{"formula": "AlB2-type zirconium boride", "sg": "P6/mmm, No. 191", "case": "substitutional Cu on the Zr site, x_Cu = 25%", "xc": "r2SCAN", "density of states within about 0.4 eV of the Fermi level [states/eV per atom]": 0.242}